| Crystal | Space group | Method | Result |
|---|---|---|---|
| Ag2HgGeS4 | Pc | r²SCAN | electron effective mass at 5° from the a axis 0.14 mₑ; me* perpendicular to that axis 0.15 mₑ |
| orthorhombic RbSH·H2O | Cmc2_1 | r2SCAN+rVV10 | electron effective mass along a 0.39 mₑ; me* along b 0.41 mₑ; electron effective mass along c 0.46 mₑ |
| Cs2Rb2BeSb2 | R-3m | r2SCAN+rVV10 | ab-plane effective electron mass 0.42 mₑ; electron effective mass along c 0.29 mₑ |
| 2H-barium nickelate | - | r2SCAN+U | ab-plane effective electron mass 3.3 mₑ; electron effective mass along c 1.2 mₑ |
| trigonal MgHg4S5 | P3m1 | r2SCAN+rVV10 | ab-plane effective electron mass 0.054 mₑ; electron effective mass along c 0.13 mₑ |
| rhombohedral indium(III) chloride | R-3 | r2SCAN+rVV10 | ab-plane effective electron mass 0.56 mₑ; electron effective mass along c 0.59 mₑ |
| orthorhombic RbTl4I5 | Immm | r2SCAN+rVV10 | electron effective mass along a 0.35 mₑ; me* along b 0.43 mₑ; electron effective mass along c 4.9 mₑ |
| orthorhombic Sr3CaSe4 | Cmmm | r2SCAN+rVV10 | me* along b 0.39 mₑ; electron effective mass along a 0.42 mₑ; electron effective mass along c 0.42 mₑ |
| tetragonal Ba4BiTe2Cl | I4/mmm | r2SCAN+rVV10 | ab-plane effective electron mass 0.37 mₑ; electron effective mass along c 0.38 mₑ |
| monoclinic Tl2CaTa2O7 | C2/m | r2SCAN+rVV10 | electron effective mass along a 0.32 mₑ; me* along b 0.32 mₑ |
| Li2Mo(PO4)2 | Cc | r2SCAN+U | me* along b 6.2 mₑ |
| Cs6HgBr5 | C2/m | r2SCAN+rVV10 | electron effective mass at 13° from the a axis 2.0 mₑ; me* along b 2.6 mₑ; electron m* at 13° relative to the a–b plane normal 3.8 mₑ |
| rhombohedral TlAcTe2 | R-3m | r2SCAN+rVV10 | ab-plane effective electron mass 0.46 mₑ; electron effective mass along c 1.1 mₑ |
| triclinic gadolinium bromotungstate | P-1 | r²SCAN | me* (14° from [001]) 2.1 mₑ; electron effective mass at 6° from the a axis 3.5 mₑ; effective electron mass at 7° to the b* axis 5.7 mₑ |
| dittmarite-type NH4NiPO4·H2O | - | r2SCAN+U+rVV10 | electron effective mass along c 23 mₑ |
| trigonal Ba2(OH)2ICl | P3m1 | r²SCAN | ab-plane effective electron mass 0.51 mₑ; electron effective mass along c 0.41 mₑ |
| orthorhombic C8H12S2 | Cmce | r2SCAN+rVV10 | electron effective mass along a 0.69 mₑ; electron effective mass along c 1.8 mₑ; me* along b 2.1 mₑ |
| Ag2CdGeTeSe3 | Cm | r2SCAN+rVV10 | me* along b 0.056 mₑ; electron effective mass at 13° from the a axis 0.079 mₑ; electron m* at 13° relative to the a–b plane normal 0.092 mₑ |
| monoclinic Ag3BrCl2 | Cc | r2SCAN+rVV10 | [101]-direction electron mass 0.26 mₑ; me* perpendicular to that axis 0.30 mₑ |
| tetragonal Tl2ZnSnTe4 | I-42m | r2SCAN+rVV10 | ab-plane effective electron mass 0.22 mₑ; electron effective mass along c 0.16 mₑ |
| Zn(HF)2(AsF6)2 | P-1 | r2SCAN+rVV10 | electron effective mass along an axis tilted 18 degrees from [1−10] 0.74 mₑ; electron effective mass at 20° from the a axis 0.81 mₑ; electron m* at 22° relative to the a–b plane normal 0.94 mₑ |
| trigonal MnPdCl6 | P-31m | r2SCAN+U+rVV10 | ab-plane effective electron mass 6.1 mₑ; electron effective mass along c 1.8 mₑ |
| orthorhombic NaTlSiO4 | Pnma | r²SCAN | me* along b 0.36 mₑ; electron effective mass along a 0.38 mₑ; electron effective mass along c 0.54 mₑ |
| orthorhombic Dy3S2Cl5 | Pnma | r²SCAN | electron effective mass along c 2.2 mₑ; me* along b 2.2 mₑ; electron effective mass along a 3.1 mₑ |